First-principles data

Ga1 N1 (space group No. 186), Ga vacancy at the threading mixed (a+c) dislocation, Burgers vector b = 1/3⟨11-23⟩, ξ ∥ [0001], glide plane (1-100), most stable core structure found, defect spacing of 10.4 Å along the dislocation line by r2SCAN (remark: a neighbour fills the vacancy at the core or in the bulk) → distance of its best site from the core's centre (charge +1) 5.5 Å
GaN (wurtzite), Li content 12.5% and Zr content 25% of cation sites, fully relaxed, single Ga30Zr12Li6N48 SQS by PBEsol (remark: not checked against measurements) → lattice constant a 3.332 Å, lattice constant c 5.105 Å
shorted metal-ferroelectric-metal structure of Pca2_1 Hf0.5Zr0.5O2(001) with Mo(110) as top and bottom electrodes, 8 cation planes thick, ordered alloy, bcc Mo strained to fit the film, abrupt single-domain model, polarization counted from cubic fluorite, polarized from bottom to top, with one O vacancy between cation planes 5 and 6 from the bottom, on a site that is threefold in the bulk, one per 79 Å², neutral cell by PBEsol on r2SCAN+rVV10 geometries (remark: not checked against measurements; the defect is spread over several sites) → vacancy formation energy (relative to O2 at 0 K, uncorrected) 6.13 eV
4H-SiC (space group P63mc), Zn on Si's site, 4H polytype, charge 0, spin 1, on the hexagonal site of Si, about Cs symmetry, nucleus: Si with 4 C at 1.87 to 1.90 Å, 1.87 Å from the atom with the most spin by HSE06 (remark: the isotropic part lacks core polarization) → principal ²⁹Si hyperfine value (smallest in size) 9.46 MHz, principal ²⁹Si hyperfine value (middle in size) 11.5 MHz, principal ²⁹Si hyperfine value (largest in size) 12.2 MHz
isolated neutral Na–As atom pair, lowest-energy state found, zero impact parameter, as a function of c.m. collision energy by scalar-relativistic MP2 (remark: not checked against measurements) → distance of closest approach (at 1 eV) 2.025 Å, distance of closest approach (at 3 eV) 1.823 Å, distance of closest approach (at 10 eV) 1.480 Å, distance of closest approach (at 30 eV) 1.161 Å, distance of closest approach (at 100 eV) 0.886 Å, distance of closest approach (at 300 eV) 0.671 Å
diamond cubic Si, carbon-carbon pair (C_Si–C_i), charge -1, spin 1/2, about C2v symmetry, nucleus: Si with 4 Si at 2.34 to 2.36 Å, 5.49 Å from the atom with the most spin, mean of 4 alike by PBEsol on HSE06 geometries (remark: the isotropic part lacks core polarization) → isotropic ²⁹Si hyperfine coupling a -11.9 MHz, axial ²⁹Si hyperfine coupling b (A∥ = a + 2b) -0.87 MHz
underdense amorphous InGaZnO4 of density 5.53 g/cm³, H atom (neighbours In at 1.69 Å (which has 3 O); nearest O at 2.50 and 2.67 Å) at an O vacancy holding one H (charge -1; as H on metal; the missing O was bonded to 2 In and 1 Zn; nearest metals Zn at 1.7 Å, In at 1.7 Å, In at 2.3 Å, Zn at 3.2 Å and In at 3.3 Å) by LAK on r2SCAN geometries (remark: such values missed their lab check, which had only other elements; a learned potential made the glass; metals trap two of the electrons, and in HSE06 such forms are almost never as stable as charge +1) → quadrupole coupling C_Q of ²H 0.072 MHz, field-gradient asymmetry η 0.04
amorphous SiO2 with 4.1 OH groups/nm², C atom (in C3H7Cl2Si; bonded to 2 H, C and Si) of the adsorbed product of the step O-H* + Si(nPr)Cl3 → O-Si(nPr)Cl2* + HCl, coverage 0.69 × 10¹⁴ cm⁻² by r2SCAN on r2SCAN+rVV10 geometries (remark: one small patch, and a learned potential made the glass; the surface is metastable, as it has a lower form; the product may have lower forms) → Bader charge of C (ground state) -0.74 e, Bader charge of C (with the core hole, counting its charge) -1.41 e, adsorbate's gain of Bader electrons with the core hole (which overstates the charge transfer) 0.07
CH2C(O)CHCHCHC(ads) → CH2C(O)CCHCHC(ads) + H(ads) on the Rh(211) surface by rev-vdW-DF2 (remark: not checked against measurements) → reaction energy (each species adsorbed separately) -0.22 eV
hydroxylated α-Al2O3(0001) slab carrying 15.3 bridging OH groups per square nanometer of surface, Br atom (in Br3Hf; bonded to Hf; accepting an H bond from O; Br-Hf 2.56 Å; one of 2 alike) of the adsorbed product of the step O-H* + HfBr4 → O-HfBr3* + HBr, coverage 0.73 × 10¹⁴ cm⁻² by r2SCAN on r2SCAN+rVV10 geometries (remark: the product may have lower forms) → Bader charge of Br (ground state) -0.64 e, Bader charge of Br (with the core hole, counting its charge) 0.09 e, adsorbate's gain of Bader electrons with the core hole (which overstates the charge transfer) 0.18, range of the initial-state Br 3d5/2 shifts over the like atoms (highest less lowest) 0.14 eV
reaction P2H4(g) + e⁻ → PH2PH(g) + H⁻(g), parent molecule: diphosphane by r2SCAN-D4//ωB97X-D3(BJ) (remark: not checked against measurements) → thermochemical threshold energy at 0 K 2.48 eV
SiH2I2 adsorbed at the bare (100) facet of TiN, undissociated, 0.86 molecules/nm² by vdW-DF2 (remark: the same calculation in r2SCAN+rVV10 missed its lab check; partly dissociated, with a bond stretched by over 18%) → adsorption energy (negative if bound) -2.10 eV
elementary step SiH2OC(CF3)(CHC(CF3)(O))* → SiH2* + hfac* over Cu(111), hfac: hexafluoroacetylacetonate by RPBE//rev-vdW-DF2 (remark: not checked against measurements) → reaction energy (each species adsorbed separately) 0.73 eV
2H-WS2 (space group No. 194), iodine incorporated on the sulfur sublattice by DD-RSH-CAM → distance from the I atom to its nearest neighbour, W (charge +1) 2.71 Å, displacement of the I atom from the lattice site (charge +1) 0.38 Å, distance from the I atom to its nearest neighbour, W (charge 0) 2.75 Å, displacement of the I atom from the lattice site (charge 0) 0.43 Å, distance from the I atom to its nearest neighbour, W (charge -1) 2.83 Å, displacement of the I atom from the lattice site (charge -1) 0.46 Å
Co1 Si2 (space group No. 225), molybdenum interstitial by optB86b-vdW on r2SCAN geometries (remark: not checked against measurements) → solution energy (against bulk Mo) 0.33 eV
N1 Ta1 (space group No. 187), randomly placed H atoms on N sites, 6% of N sites, equivalent to 2.9 per 100 total lattice sites by r2SCAN on PBEsol geometries → rough share of the projected density of states at the Fermi level (on Ta) 92 %, rough share of the projected density of states at the Fermi level (on N) 8 %, rough share of the projected density of states at the Fermi level (on H) 1 %
β-Si3N4(0001) with a mixed termination of 6.0 NH2 nm⁻² and 6.0 NH nm⁻², etch step (*N)2(*NH)SiF + PF5(g) → (*N)2SiF2···*NH(PF4) (PF5 adding across the Si-N back bond (to *NH)), simulation box with 1.50 nm² in-plane area by HSE06-D3(BJ)//r2SCAN+rVV10 with a ωB97M-V cluster correction (remark: r2SCAN+rVV10 missed its lab check on barriers; a higher saddle may lie on the way; other bonds change too; the saddle covers only a later part of the step) → activation barrier (from the adsorbed state) 4.43 eV, transition-state energy (relative to the separated reactants) 3.95 eV, overall barrier (largest rise from any state to a later one) 4.43 eV
oxygen vacancy with 2 incorporated hydrogen atoms near the interface of amorphous Al2O3 on amorphous InGaZn4O7, distance from interface 1 into the amorphous Al2O3: 0.1 Å by HSE06 (remark: one site in one model; a nearby site is lower; a lower state of another sort isn't counted; a lower structure may be missing; not checked against measurements) → binding energy (positive if bound) relative to 2 separate atoms of interstitial H 4.5 Å into the amorphous Al2O3 (Fermi level at the CBM of amorphous InGaZn4O7) -0.34 eV
Ba⁺ production in the gas phase through e⁻ + BaBr → Ba⁺ + Br + 2e⁻ by B2GP-PLYP-D3(BJ)//ωB97X-D3(BJ) (remark: not checked against measurements) → thermochemical threshold energy at 0 K 9.30 eV
amorphous In-Ga-Zn-O (In:Ga:Zn = 10:1:1), In atom (with a share of the trapped electrons; neighbours O at 2.13, 2.14, 2.35 and 2.55 Å; nearest metal In at 2.91 Å; 5.1 Å from the defect) at an O vacancy holding one H (charge -1; as H on metal; the missing O was bonded to 4 In; nearest metals In at 2.2 Å, In at 2.2 Å, In at 2.2 Å, In at 2.3 Å and In at 3.6 Å) by HSE06 ΔSCF on r2SCAN geometries (remark: not checked against measurements; a learned potential made the glass; it may ionize in a larger cell; metals trap two of the electrons, and in HSE06 such forms are almost never as stable as charge +1; without the cell's charged background, about 0.2 eV higher per unit of positive charge) → core-level In 3d binding-energy shift (relative to its element's mean in the defect-free film) -0.55 eV
glassy In2O3, In atom (bonded to 6 O; 3.16 Å from the defect) at interstitial H (charge -1; as H on metal; nearest metals In at 1.8 Å, In at 2.0 Å, In at 2.8 Å, In at 3.2 Å and In at 3.3 Å) by r2SCAN (remark: such values missed their lab check, which had only other elements; a learned potential made the glass; usually not the lowest form at this charge) → quadrupole coupling C_Q of ¹¹⁵In -277 MHz, field-gradient asymmetry η 0.27
ZnEt2 adsorbed on bare RuAl(110), undissociated, 1.00 molecules/nm² by vdW-DF2 (remark: at best metastable, as a reacted form is lower in r2SCAN+rVV10) → shortest bond from adsorbate Zn to surface Ru 2.82 Å
hydroxylated monoclinic HfO2 (-111) facet with 2.3 terminal OH and 2.3 μ-OH groups per nm², surface O atom (bonded to 2 H and Hf; donating an H bond to Cl; 0.4 Å above the adsorbate-free surface's top heavy atom) beside intact adsorbed TaCl5, coverage 0.76 × 10¹⁴ cm⁻² by HSE06 ΔSCF on r2SCAN+rVV10 geometries (remark: its lab check passed, but had no case like this; a bond of the surface opens) → core-level O 1s binding energy (from the vacuum level of the adsorbate-free surface, calibrated to one measured line) 538.88 eV, core-level O 1s binding-energy shift (relative to the substrate's own line) 3.68 eV
aqueous-phase ligand exchange between [WCl5(H2O)] and Cl⁻ yielding [WCl6]⁻ + H2O by ωB97M-V/C-PCM//B3LYP-D4 with no outer waters (remark: the same calculation in ωB97M-V/SMD missed its lab check; a structure keeps a stray imaginary mode) → log10 of the binding constant at 25 °C 8.2
gas-phase dissociative electron attachment e⁻ + Hf(OEt)3 → Hf(OEt)2 + OEt⁻ by PBE0-D3(BJ)//ωB97X-D3(BJ) (remark: not checked against measurements) → thermochemical threshold energy at 0 K 3.36 eV
cubic Y2O3, tin incorporated on the yttrium sublattice, 8a site, CN = 6 (O), d_avg = 2.28 Å by DD-RSH-CAM (remark: a charge may not be stable; the carriers may be the host's own; the host's gap may be too wide; this method missed its lab check) → transition level above valence band (-1/-2) 6.33 eV, transition level below conduction band (-1/-2) 0.75 eV, transition level above valence band (-2/-3) 6.42 eV, transition level below conduction band (-2/-3) 0.66 eV
MeCp adsorbed on Ir(111) precovered with 5.6 CO per nm², slab area 1.61 × 10⁻¹⁴ cm² per cell by optB88-vdW//rev-vdW-DF2 (remark: the same calculation in rev-vdW-DF2 missed its lab check on clean surfaces) → formation energy (against CH4(g) and H2(g)) 4.51 eV
4H-SiC (P63mc) with Sn on 1.56% of the C sites (7.6×10²⁰ cm⁻³), periodic array of neutral dopants, site beside 4 Si (hexagonal), at the undoped r2SCAN lattice, site symmetry 3m, no spin-orbit coupling by r2SCAN (remark: not checked against measurements; another form is close in energy, and other methods may prefer it) → theoretical mean energy of the Sn p level in the gap (above the valence band edge) 0.79 eV, theoretical bottom of the Sn p level in the gap (above the valence band edge) 0.56 eV, theoretical top of the Sn p level in the gap (above the valence band edge) 1.10 eV, filling of the Sn p level in the gap 100 %, share on Sn of the Sn p level in the gap 33 %
Si substituting for one Al atom at a depth of 4.3 Å in Al/Rh-terminated RhAl(110) by RPBE on rescaled rev-vdW-DF2 geometries (remark: the same calculation in rev-vdW-DF2 missed its lab check on pure metals) → substitution energy (Si taken from solid Si, Al returned to solid Al) 0.74 eV
the aqueous cleavage of the Al-N bond of Al(OH)2(H2O)-NHAl(OH)2(H2O) (a cluster model of AlN) by HF2⁻ with NH4⁺, 3 further explicit waters, etchant at 1 mol/L, its parts already together, a path on which the metal first binds the new group by r2SCAN-D4/SMD//B3LYP-D4 (remark: this method missed its lab check; includes the metal's uptake of water; the metal may hold too few waters; forms with a further bridge, which can be much lower, were left out) → Gibbs energy of the reactant complex relative to the separated reactants (25 °C) -16.3 kJ/mol, Gibbs energy of the first transition state relative to the separated reactants (Al-F forms and H transfer, 25 °C) 1.1 kJ/mol, Gibbs energy of the first intermediate relative to the separated reactants (with the bond whole and a new group other than water on the metal, 25 °C) -48.2 kJ/mol, Gibbs energy of the second transition state relative to the separated reactants (Al-F forms, 25 °C) -17.0 kJ/mol, Gibbs energy of the second intermediate relative to the separated reactants (with the bond whole and a new group other than water on the metal, 25 °C) -70.1 kJ/mol, Gibbs energy of the third transition state relative to the separated reactants (Al-N breaks, 25 °C) -29.9 kJ/mol
Zn-doped wurtzite BeO with Zn on 33.3% of cation sites, fully relaxed, single Be32Zn16O48 SQS, single domain by LDA (remark: not checked against measurements) → piezoelectric constant d33 3.2 pm/V, piezoelectric constant d31 -1.7 pm/V, piezoelectric constant d15 -3.2 pm/V, piezoelectric constant d33,f of a clamped film (along c) 2.08 pm/V
InF3(01-12), reaction In* + 3 F* + 3 SiCl4(g) → In vacancy + InCl3(g) + 3 SiFCl3(g) at a top In atom (originally bonded to 6 F), 1.17 nm² cell by r2SCAN+rVV10 (remark: this method missed its lab check on which materials etch) → overall reaction energy per atom removed 1.60 eV